Calculated properties

[r2SCAN+rVV10] ε-iron oxyhydroxide (Pmn2₁, orthorhombic): E_form = -1.48 eV/atom; vs observed: FeO(OH) (goethite (α), Pnma): formation enthalpy -559.3 kJ/mol (298 K)
[r2SCAN, from the Fermi surface] K₃Pd₇B₂ (R3̄m, rhombohedral): directionally averaged Drude plasma energy = 3.21 eV